{"compound": "HfTiGeSi3", "space_group": "C2", "method": "PET-OMat-S (machine-learned potential)", "bulk modulus [GPa]": 128}
{"compound": "CdHgZn3S5", "space_group": "Imm2", "method": "PET-OMAD-S (machine-learned potential)", "bulk modulus [GPa]": 69}
{"compound": "PbNbO3", "space_group": "Pm-3m, cubic", "method": "MACE-MPA-0 (machine-learned potential)", "bulk modulus [GPa]": 176}
{"compound": "MgPbHgSnTe4", "space_group": "P2/m", "method": "GGA-PBEsol", "bulk modulus [GPa]": 49}
{"compound": "Ba3SrN4Cl2", "space_group": "P1, triclinic", "method": "GGA-PBEsol", "bulk modulus [GPa]": 45}
{"compound": "In2AlP2As", "space_group": "I-4m2, tetragonal", "method": "PET-OMAD-S (machine-learned potential)", "bulk modulus [GPa]": 66}
{"compound": "CsCdP", "space_group": "P-6m2", "method": "GGA-PBEsol", "bulk modulus [GPa]": 32}
{"compound": "Mg3YAu4", "space_group": "P4/mmm, tetragonal", "method": "GGA-PBEsol", "bulk modulus [GPa]": 92}
{"compound": "TiCu3S4", "space_group": "P-43m, cubic", "method": "MACE-MPA-0 (machine-learned potential)", "bulk modulus [GPa]": 34}
{"compound": "Sn4Se7S", "space_group": "R3m, rhombohedral", "method": "DFT-LDA", "bulk modulus [GPa]": 31}
{"compound": "IrCoGeSi", "space_group": "Pmn21, orthorhombic", "method": "PET-OMat-S (machine-learned potential)", "remark": "doubtful: it relaxed to a cell whose proportions differ from the given one's by over 8%", "bulk modulus [GPa]": 173}
{"compound": "Te", "space_group": "P3121, trigonal", "system": "at 2 GPa", "method": "GGA-PBEsol", "bulk modulus [GPa]": 51, "lab value": "Te (P3121) at ambient pressure: bulk modulus 24 GPa"}
{"compound": "Sr2PtTeO6", "space_group": "C2/m, monoclinic", "method": "PET-OMAD-S (machine-learned potential)", "bulk modulus [GPa]": 118}
{"compound": "TiNbRu4Al2", "space_group": "Pmm2, orthorhombic", "method": "SevenNet-l3i5 (machine-learned potential)", "bulk modulus [GPa]": 196}
{"compound": "In4GeS3", "space_group": "I4/mmm, tetragonal", "method": "GGA-PBEsol", "bulk modulus [GPa]": 68}
{"compound": "SrIrO6I", "space_group": "P312, trigonal", "method": "BLYP", "bulk modulus [GPa]": 73}